DFT results

compound & case & functional & remark & shortest Ir–Ir bond [angstrom] & longest Ir–Ir bond [angstrom] & length of the Ir–Ir bond to the adsorbate [angstrom] \\
\hline
pristine iridium (111) substrate & surface Ir atom (bonded to 9 Ir, and to Ir of the adsorbate; level with the adsorbate-free surface's top heavy atom; one of 2 alike) beside intact adsorbed (1,3-cyclohexadiene)(methylcyclopentadienyl)iridium, surface coverage 0.98 nm⁻² & r²SCAN+rVV10 & partly dissociated, with a bond stretched by over 18% & 2.67 & 2.82 & 2.65 \\